Formula  System  Theory  Remark  Result
Ir(111)-(2×2)-O (θ = 1/4, fcc sites)  C atom (bonded to H and 2 C, and to Ir of the surface) of intact adsorbed (1,3-cyclohexadiene)(methylcyclopentadienyl)iridium, coverage 0.98 per nm²  r2SCAN ΔSCF on r2SCAN+rVV10 geometries  not checked against measurements; partly dissociated, with a bond stretched by over 18%; a bond of the surface opens  core-level C 1s binding-energy shift (relative to C bonded to H, 2 C and Ir in gaseous Ir(MeCp)(chd), 1.42, 1.43 and 2.27 Å from its heavy neighbours, after adding the adsorbate-free surface's work function) -1.06 eV; initial-state part of the C 1s shift (relative to C bonded to H, 2 C and Ir in gaseous Ir(MeCp)(chd), 1.42, 1.43 and 2.27 Å from its heavy neighbours, after adding the adsorbate-free surface's work function) 1.24 eV; final-state (screening) part of the C 1s shift (relative to C bonded to H, 2 C and Ir in gaseous Ir(MeCp)(chd), 1.42, 1.43 and 2.27 Å from its heavy neighbours, after adding the adsorbate-free surface's work function) -2.30 eV
NH2/NH-terminated a-Si3N4 (4.3 NH2 nm⁻², 4.3 NH nm⁻²)  C atom (in a molecule with no bond to the surface; bonded to 3 H and C; one of 2 alike) of intact adsorbed iPrOH, coverage 0.86 per nm²  r2SCAN ΔSCF on r2SCAN+rVV10 geometries  not checked against measurements; one small patch, and a learned potential made the glass; the surface is metastable, as it has a lower form  core-level C 1s binding-energy shift (relative to C bonded to 3 H and C in gaseous iPrOH, a mean over 2 such atoms) -1.47 eV; initial-state part of the C 1s shift (relative to C bonded to 3 H and C in gaseous iPrOH, a mean over 2 such atoms) -0.32 eV; final-state (screening) part of the C 1s shift (relative to C bonded to 3 H and C in gaseous iPrOH, a mean over 2 such atoms) -1.15 eV
OH-terminated α-cristobalite SiO2(101) bearing 4.9 single Si–OH groups per square nanometer  C atom (in a molecule with no bond to the surface; bonded to 2 H and 2 C; one of 5 alike) of intact adsorbed (1,5-cyclooctadiene)(ethylcyclopentadienyl)iridium, coverage 0.61 per nm²  HSE06 ΔSCF on r2SCAN+rVV10 geometries  not checked against measurements  core-level C 1s binding-energy shift (relative to C bonded to 2 H and 2 C in gaseous Ir(EtCp)(cod), a mean over 5 such atoms) 0.03 eV
bare Ru(0001)  C atom (bonded to H, 2 C and Co, and to Ru of the surface; one of 4 alike) of intact adsorbed CoCp2, coverage 0.99 per nm²  RPBE ΔSCF on r2SCAN+rVV10 geometries  not checked against measurements; may be in another magnetic state  core-level C 1s binding-energy shift (relative to C bonded to 4 H in gaseous CH4, after adding the adsorbate-free surface's work function) -1.28 eV
4H-SiC(0001), with one OH on each top Si atom  C atom (bonded to 3 H and Al; one of 3 alike) of intact adsorbed AlMe3, coverage 1.02 per nm²  HSE06 ΔSCF on r2SCAN+rVV10 geometries  not checked against measurements; an idealized termination  core-level C 1s binding-energy shift (relative to C bonded to 3 H and Al in gaseous AlMe3) -1.86 eV
(2×1)-reconstructed Si(100) surface with each dimer atom capped by one H  C atom (in C5H13O2Si; bonded to 3 H and O; one of 2 alike) of the adsorbed product of the step Si-H* + Si(nPr)(OMe)3 → Si-Si(nPr)(OMe)2* + MeOH, coverage 0.85 per nm²  r2SCAN ΔSCF on r2SCAN+rVV10 geometries  not checked against measurements; the product may have lower forms  core-level C 1s binding-energy shift (relative to C bonded to 3 H and O in gaseous Si(nPr)(OMe)3, a mean over 3 such atoms) -1.25 eV; initial-state part of the C 1s shift (relative to C bonded to 3 H and O in gaseous Si(nPr)(OMe)3, a mean over 3 such atoms) 0.44 eV; final-state (screening) part of the C 1s shift (relative to C bonded to 3 H and O in gaseous Si(nPr)(OMe)3, a mean over 3 such atoms) -1.69 eV
hydroxylated wurtzite ZnO(0001) surface with 5.6 OH per nm² in bridge sites  C atom (in C2H5; bonded to 3 H and C) of reacted GaEt3 (split into C4H10Ga (on O) and C2H5 (on Zn)), coverage 0.92 per nm²  r2SCAN ΔSCF on r2SCAN+rVV10 geometries  not checked against measurements; the slab has an unscreened polarization field; other products may be lower  core-level C 1s binding-energy shift (relative to C bonded to 3 H and C in gaseous GaEt3) -2.76 eV; initial-state part of the C 1s shift (relative to C bonded to 3 H and C in gaseous GaEt3) -1.27 eV; final-state (screening) part of the C 1s shift (relative to C bonded to 3 H and C in gaseous GaEt3) -1.49 eV
amorphous Al2O3 with 7.2 OH per nm²  C atom (bonded to 3 H and C; one of 3 alike) of intact adsorbed tBuNH2, coverage 0.90 per nm²  r2SCAN ΔSCF on r2SCAN+rVV10 geometries  not checked against measurements; one small patch, and a learned potential made the glass; the surface is metastable, as it has a lower form  core-level C 1s binding-energy shift (relative to C bonded to 3 H and C in gaseous tBuNH2) 0.23 eV